DFT results

| formula | symmetry | case | method | result | expt. |
|---|---|---|---|---|---|
| AgBiSr | P6_3/mmc | - | DFT-r2SCAN | D_calc 7.40 g/cm^3; energy relative to competing phases -41 meV per atom; cohesive energy per atom 3.04 eV atom⁻¹; DOS(EF) 0.01 per eV per atom | - |
| monoclinic aluminum niobate | C2/m | - | DFT-HSE06 | computed Eg 5.12 eV | - |
| vacancy-ordered double perovskite rubidium hexabromotitanate(IV) | - | - | the Bethe-Salpeter equation (on r2SCAN's bands) | Bethe-Salpeter binding energy Eb of the first singlet exciton 1.384 eV; splitting between the lowest singlet and the lowest bright exciton 429 meV; total oscillator strength of the lowest bright exciton 0.86 per nm³; ΔEST 143.9 meV | - |
| yttrium trialuminide | I4/mmm | - | DFT-r2SCAN | D_calc 3.54 g/cm^3; energy relative to competing phases 178 meV per atom; cohesive energy per atom 4.01 eV atom⁻¹; DOS(EF) 0.48 per eV per atom | YAl3 (phase not stated): density 3.613 g/cm³ (X-ray density) |
| BiCPbSc4 | I4mm | - | DFT-PBEsol | compression modulus 79 GPa | - |
| CsO3Te | Fm-3m | - | DFT-r2SCAN | E_form -1.12 eV atom⁻¹ | - |
| F2O5Sc2U | Cmmm | - | DFT-r2SCAN | computed Eg 2.35 eV | - |
| PdTeTl | P2_13 | - | DFT-r2SCAN | computed Eg 0.00 eV | - |
| In2SeS | R3m | - | r2SCAN+rVV10 | D_calc 5.08 g/cm^3; energy relative to competing phases 13 meV per atom; cohesive energy per atom 3.44 eV atom⁻¹ | - |
| Pd3Po2 | R32 | - | DFT-r2SCAN | E_form -0.24 eV atom⁻¹ | - |
| HNbS2 | P6_3/mmc | temperature: 300, bands: hse06, carriers: holes, doping: 19 | strained cells' stresses (r2SCAN+rVV10) | P-wave modulus M as provided to AMSET 106 GPa | - |
| AuBaH | P4/nmm | - | r2SCAN+rVV10 | E_form -0.52 eV atom⁻¹ | - |